{"formula": "lithium magnesium iron oxide LiMgFeO₃", "sg": "Imm2", "xc": "GGA-PBEsol", "remark": "doubtful: it relaxed to a cell whose proportions differ from the given one's by over 8%", "atomic volume [Å³ per atom]": 8.9}
{"formula": "BaGaGeF", "sg": "P4/nmm", "xc": "SG4", "atomic volume [Å³ per atom]": 21.3}
{"formula": "Pb₄Zn₂Se₃Te₃", "sg": "C2/m", "case": "at 3 GPa", "xc": "r²SCAN", "atomic volume [Å³ per atom]": 27.2}
{"formula": "BaSnBi₂ intermetallic", "sg": "Cmcm", "case": "+3% biaxial strain in the (100) plane", "xc": "GGA-PBEsol", "atomic volume [Å³ per atom]": 34.2}
{"formula": "Mn4Co8SnPb3", "sg": "Pm-3m", "case": "-1.6% uniaxial strain along [001]", "xc": "MACE-MPA-0 (machine-learned potential)", "atomic volume [Å³ per atom]": 14.2}
{"formula": "Mo2Se3Te", "sg": "P-1", "case": "P-1 order with 41% unlike pairs", "xc": "r²SCAN+D3(BJ)", "atomic volume [Å³ per atom]": 22.4}
{"formula": "yttrium zinc platinum oxide Y₂ZnPtO₆", "sg": "C2/m", "xc": "SevenNet-l3i5+D3(BJ) (machine-learned potential)", "atomic volume [Å³ per atom]": 12.0}
{"formula": "niobium carbide Nb₂C", "sg": "P3̄m1", "case": "+2% biaxial strain in the (11-20) plane", "xc": "MACE-MPA-0 (machine-learned potential)", "atomic volume [Å³ per atom]": 14.4}